r2SCAN+SOC run on tetragonal In2PdNi (P4/mmm), applied [001]–[100] shear of +4.5% finished: density of states within about 0.2 eV of the Fermi level = 0.380 states/eV per atom, mean Fermi velocity = 8.243 10⁵ m/s, energy relative to the unstrained cell = 6.279 meV/atom, shear stress = 2.809 GPa
hybrid DFT (HSE06) run on Mg2Zn3O5 (I4/mmm), +1% biaxial strain in the (001) plane finished: theoretical band gap = 3.35 eV [experiment: Zn0.6Mg0.4O (alloy, wurtzite, P63mc): optical gap = 4.35 eV (film, 298 K, direct-gap plot, excitonic edge, barrier layer, optical transmittance)]
DFT-PBEsol run on cubic RbKNaAs (F-43m) finished: bulk modulus = 18 GPa
hybrid DFT (HSE06) run on orthorhombic Pd5Hg (Cmmm) finished: formation energy = -0.20 eV per atom